compound; case; theory; distance of the primary knock-on atom (PKA) from its initial position at 6.94 fs [Å]; distance of the primary knock-on atom (PKA) from its initial position at 10.94 fs [Å]; distance of the primary knock-on atom (PKA) from its initial position at 15.07 fs [Å]; distance of the primary knock-on atom (PKA) from its initial position at 24.51 fs [Å]; distance of the primary knock-on atom (PKA) from its initial position at 34.26 fs [Å]; distance of the primary knock-on atom (PKA) from its initial position at 52.62 fs [Å]
Sb₂Te₃; knocked-on antimony atom, tetradymite, 6 Te neighbours, 140 atoms, 0 K, r2SCAN+rVV10 lattice, kick direction [-1 0.39 0.61 0.14], 19° off the nearest bond, impact parameter 1.0 Å at the Te atom 2.8 Å downstream, one simulation after a 20.6 eV kick; r2SCAN molecular dynamics; 0.40; 0.62; 0.84; 1.27; 1.55; 1.89